First-principles data

Crystal; Symmetry; Method; Remark; Result
rhombohedral PdPtH6; R-3, No. 148; DFT (PBEsol); -; volume 8.1 Å³ per atom
trigonal LaPtSb; P3m1, No. 156; DFT (PBEsol); without LO-TO splitting; top optical phonon 190 cm⁻¹